1. [Ga(CH$_2$N$_5$)(CH$_3$N$_5$)(OH)$_2$(H$_2$O)]⁰(aq), trigonal bipyramidal, singlet, ligand bound by 2 ring N, protonated at ring N; ligand, in any protonation state: 5-aminotetrazolate: B3LYP-D4/C-PCM with no outer waters shortest bond length from Ga to the ligand's ring N 1.977 Å, longest bond length from Ga to the ligand's ring N 2.062 Å, shortest Ga–OH bond length 1.843 Å, largest Ga–O(hydroxido) bond distance 1.850 Å, Ga–O$_w$ bond distance 2.256 Å
2. the reactant complex of the gas-phase protolysis AlH(CH3)2 + CH3CH(CH3)OH → AlH(CH3CH(CH3)O)(CH3) + CH4, singlet: ωB97M-V//ωB97X-D3(BJ) (remark: not checked against measurements) H − H(separated reactants) at 298 K -89.4 kJ mol⁻¹
3. diffusion of the interstitial H along the coincidence interface of Al3Sc(111) with Ru(0001), matched at 3:13 surface cells, rotated by 16.1°, Ru strained by 2.7% and 2.7%: r²SCAN (remark: this method missed its lab check; an idealized interface) ΔE$_m$ ([10-1]) 0.39 eV, ΔE$_m$ ([-12-1]) 0.39 eV, lowest-direction migration energy relative to bulk 0.24 eV, migration barrier in the easiest direction minus the bulk's, plus the segregation energy -0.41 eV
4. β-Ga2O3 [C2/m], Ca on Ga's site, charge +1, spin 1, on the Ga site with 6 O at a mean 2.00 Å, about C1 symmetry, nucleus: O with 3 Ga at 1.91 to 2.06 Å, 4.92 Å from the atom with the most spin: PBEsol on HSE06 geometries ¹⁷O isotropic hyperfine coupling constant -22.2 MHz, axial component of the ¹⁷O hyperfine tensor, (A∥ − A$_{iso}$)/2 -26.7 MHz, e²qQ/h for ¹⁷O -1.14 MHz, Voronoi atomic spin population ρ 0.341 electrons
5. initially bare monoclinic HfO2(-111), after adding 10.7 HF per nm², one impact of a neutral 25 eV Ar atom, incident along the normal, on a line that passes 1.26 Å from H 0.3 Å below the top and 1.79 Å from F 0.2 Å below the top, slab at 0 K, depths below the host's highest atom, negative above it: r2SCAN molecular dynamics (remark: one trajectory, not a mean) projectile–nearest-atom separation at 1.2 fs 3.11 Å, projectile–nearest-atom separation at 7.1 fs 2.53 Å, projectile–nearest-atom separation at 13 fs 1.99 Å, projectile–nearest-atom separation at 19.1 fs 1.60 Å, projectile–nearest-atom separation at 25.6 fs 1.71 Å, projectile–nearest-atom separation at 32.8 fs 1.75 Å
6. In-terminated InP(001) capped with Al$_2$O$_3$, P atom (bonded to 1 P at 2.36 Å and 3 In at 2.46 to 2.57 Å; bonded to the added P; 2.2 Å into the InP from the interface) at P on In's site (charge 0; 0.4 Å into the InP from the interface) in a stack: PBEsol ΔSCF on HSE06 geometries (remark: atoms' shifts narrowly missed their lab check; one small model of the interface; this charge may be bound only by the small cell) defect-induced shift in the P 2p binding energy of the same atom 0.08 eV, P 2p core-level shift in the initial-state approximation, with respect to the same atom in the absence of the defect 0.03 eV, screening part of the defect-induced P 2p core-level shift (same atom, with vs. without the defect) 0.05 eV
7. a-InGaZnO (In:Ga:Zn = 1:1:4), Zn atom (bonded to 4 O; 3.79 Å from the defect) at an O vacancy holding one H (charge -1; as H on metal; the missing O was bonded to 1 In and 2 Zn; nearest metals Zn at 1.6 Å, Zn at 1.8 Å, In at 1.8 Å, In at 2.8 Å and Zn at 2.8 Å): r²SCAN (remark: such values missed their lab check; a learned potential made the glass; metals trap two of the electrons, and in HSE06 such forms are almost never as stable as charge +1) electric quadrupole interaction constant C_Q(⁶⁷Zn) 24.8 MHz, electric field gradient asymmetry parameter 0.54
8. Mo atom replacing Si at the coincident-lattice interface between tetragonal MoSi$_2$(110) and the O-terminated (0001) face of α-quartz SiO$_2$, substituting for Si 1.8 Å from the interface plane, one antisite atom per 1.59 nm², matched at 9:7 surface cells, rotated by 19°, SiO2 strained by 4.4% and 4%: r²SCAN (remark: not checked against measurements; an idealized interface, with no sites tried inside the SiO2; the partner has distorted) segregation energy from substitutional solution in the MoSi$_2$ bulk (negative when the solute is bound) -2.67 eV
9. monoclinic ZrO$_2$, substitutional carbon on the oxygen site next to substitutional titanium on the zirconium site, charge +4, at a 3-fold site of O, C1 symmetry, local vibrational mode: the 2nd highest of 2, mainly a stretch of O-C: r²SCAN (remark: its lab check passed, but had no case like this; the structure may be metastable in r2SCAN) harmonic isotopic shift Δν relative to ¹²C on ¹³C labeling of the defect's C atom -32.2 cm^-1, ¹⁶O → ¹⁸O isotope shift of the harmonic frequency for an O atom 1.30 Å from the defect C atom -24.4 cm^-1
10. wurtzite GaN [P6$_3$mc], silver interstitial, charge +1, atom: N with 3 Ga at 1.87 to 1.95 Å and 1 Ag at 2.06 Å, 2.1 Å from the defect: r2SCAN ΔSCF (remark: such values missed their lab check) N 1s binding energy shift with respect to the pristine bulk -0.49 eV, initial-state term of ΔE$_B$(N 1s) (defective minus perfect crystal) -0.32 eV, final-state relaxation contribution to the N 1s BE shift from the perfect-lattice value -0.17 eV
11. NbC [Fm-3m], in tension along [100], other stresses relaxed: r²SCAN (remark: past the first instability in r2SCAN) d$_{min}$(Nb–C) at peak stress (neighbor pairs of the unstrained lattice) 2.2 Å, d$_{max}$(Nb–C) at peak stress over pairs that are neighbors at zero strain 2.58 Å
12. clean Si(001)-(2×1), reaction NH3(g) → NH2* + H* (dissociative adsorption) at neighbouring atoms of two dimers in one row (bare Si and bare Si), 2.36 nm² cell: transition-state theory on rev-vdW-DF2//r2SCAN+rVV10 (remark: r2SCAN+rVV10 missed its lab check on barriers; a state with two lone dangling bonds may have a lower, spin-polarized form) log10 of the gas-surface reaction rate in s⁻¹ per free site at a reactant gas pressure of 1 Torr and 1000 °C 4.7, log10 k$_{ads}$→TS (k in s⁻¹) at 400 °C 7.5, log10 k$_{ads}$→TS (k in s⁻¹) at 600 °C 8.7, log10 k$_{ads}$→TS (k in s⁻¹) at 800 °C 9.4, log10 k$_{ads}$→TS (k in s⁻¹) at 1000 °C 9.9
13. amorphous In-Ga-Zn oxide (In:Ga:Zn = 1:1:2), O atom (of those within 4 Å) whose 1s level changes most at an O vacancy (charge +2): LAK with a full core hole on r2SCAN geometries (remark: such values missed their lab check; a learned potential made the glass; some sites aren't minima in HSE06; most sites include a lasting rearrangement of the glass) O K-edge XANES onset at 0.25 Mb (mean of the 3 sites with 2 In and 2 Zn nearest neighbours, broadened by 1 eV, energy scale aligned to the measured ZnO peak) 531.51 eV, mean O K-edge NEXAFS onset of the 3 sites having 1 In, 1 Ga and 1 Zn as bonded neighbours (threshold of 0.25 Mb, spectra broadened by 1 eV and calibrated to the experimental peak of ZnO) 531.32 eV, mean O K-edge NEXAFS onset of the 5 sites having 1 In, 1 Ga and 2 Zn as bonded neighbours (threshold of 0.25 Mb, spectra broadened by 1 eV and calibrated to the experimental peak of ZnO) 531.87 eV, O K-edge XAS centroid (528–548 eV, 1 eV broadening, calibrated to the measured ZnO peak, averaged over 35 sites) 538.43 eV, O K-edge absorption centroid (528–548 eV, 1 eV broadening, calibrated to the measured ZnO peak, minimum over 35 sites) 537.97 eV, O K-edge XANES centroid energy (max. of 35 sites, range 528–548 eV, broadening 1 eV, calibrated to the expt. ZnO peak) 538.97 eV
14. WO$_3$ in non-crystalline form, reaction W-O + H2S → W-SH + H-O of one molecule with one W-O bond, mean over 3 typical bonds: r2SCAN+rVV10 (remark: barely checked against measurements; a learned potential made the glass; its cells are open ones, with large voids; probably about 0.2 eV too low, to judge by coupled cluster on molecules; the search is unsure in glasses with a metal; at some sites the attacked bond doesn't fully break; at some sites a higher saddle may lie on the way) barrier height ΔE‡ relative to the infinitely separated molecule and glass 0.57 eV
15. N-vacancy–2H complex near the interface of a SiO$_2$ overlayer on the polar GaN faces, 1.3 Å into the GaN from interface 1, the Ga face, (0001), of GaN against SiO2: HSE (remark: one site in one model; the defect moves or rebonds away from this site; includes a wider rearrangement of the stack; its depth differs with its charge; this method missed its lab check) +1/-1 trap level above the GaN valence band edge 3.21 eV
16. bare Au(111), ordered monolayer of C6H6O (R-OH → RO* + ½ H2, R = phenyl), 4.58 molecules per nm², 2 per cell: optB88-vdW on rev-vdW-DF2 geometries (remark: not checked against measurements; noisy by about 0.05 eV; without the herringbone reconstruction) bare-surface work function Φ$_0$ 5.48 eV
17. galena (PbS) [Fm-3m], Ag on Pb's site, in the growth that favours it most, with chemical potentials relative to the elements of -0.12 eV for Ag and -1.26 eV for Pb: r2SCAN+rVV10 with HSE06 band edges (remark: not checked against measurements) formation energy at the VBM for charge state -1 0.41 eV, ΔH$_f$ (E$_F$ = E$_{VBM}$ + E$_g$/2) 0.00 eV
18. Ti_Al substitutional defect at the coincidence-site interface of RuAl(110) and TiN(111) with N termination of TiN, one solute atom per 1.64 nm², matched at 13:21 surface cells, rotated by 11.3°, TiN strained by 1.7% and -1.2%: r²SCAN (remark: not checked against measurements; an idealized interface, with no sites tried inside the TiN; the host has moments that may be an artifact; may not be fully relaxed) E$_{seg}$^FS, substitutional solute from bulk RuAl to the RuAl fracture surface (negative = bound) -0.06 eV
19. wurtzite Al$_{0.67}$Sc$_{0.33}$N(0001) capacitor with short-circuited Pt(111) electrodes, 8 cation planes thick, ordered alloy with zigzag chains of the rarer cation, fcc Pt strained to fit the film, abrupt single-domain model, with Mo in place of the metal of the electrode's first plane at its top interface, at the bottom electrode: RPBE on r2SCAN+rVV10 geometries (remark: the same calculation in r2SCAN+rVV10 missed its lab check; an electrode reconstructed; includes any change in the interface's bonding) electron barrier change ΔΦ$_n$ upon polarization switching (away from the electrode minus toward it) -0.45 eV
20. orthorhombic Sb$_2$Se$_3$ [Pnma], carbon interstitial, in the growth that favours it most, with chemical potentials relative to the elements of 0 eV for C: r2SCAN+rVV10 with HSE06 band edges (remark: a lower state may be missing; not checked against measurements) formation energy at the VBM for charge state +4 1.23 eV, formation energy at the VBM for charge state +3 1.84 eV, formation energy at the VBM for charge state +2 2.01 eV, formation energy at the VBM for charge state +1 3.04 eV, formation energy at the VBM for charge state 0 3.79 eV, formation energy at the VBM for charge state -1 4.26 eV
21. Si vacancy close to the interface between pseudomorphic Si and the underlying Si$_{0.75}$Ge$_{0.25}$(001), 7.4 Å into the Si from interface 1, at a site bonded to 4 Si: TASK (remark: one site in one model; one charge is only metastable; the same calculation in HSE06 missed its lab check) +2/+1 trap level above the Si$_{0.75}$Ge$_{0.25}$ valence band edge -0.29 eV, +1/0 trap level above the Si$_{0.75}$Ge$_{0.25}$ valence band edge -0.23 eV
22. Os [P6$_3$/mmc], Sb solute: PBEsol on r2SCAN geometries (remark: the same calculation in r2SCAN missed its lab check on differences between solutes) Q$_{vac}$ (equilibrium, from the most stable site) 6.01 eV
23. reaction Ru(chd)(CO)3* + O* → Ru(CO)3* + cyclo[CH(O)CH2CH2CHCHCH]* on Ru(10-11), chd: 1,3-cyclohexadiene: harmonic transition-state theory on RPBE//rev-vdW-DF2 (remark: a ligand is bound by another atom than usual; only an estimate, as no saddle converged) log10 of the reverse reaction rate per site in s⁻¹ at unit coverages and 300 °C -0.7
24. BN [F-43m], substitutional copper on the boron site, net spin 1 μB at charge -1 and 0 μB at charge -2: r²SCAN (remark: such barriers missed their lab check, and real ones can be far lower) classical electron capture barrier at charge -1 from the configuration coordinate diagram 1.21 eV, Marcus barrier for electron capture in charge state -1 1.27 eV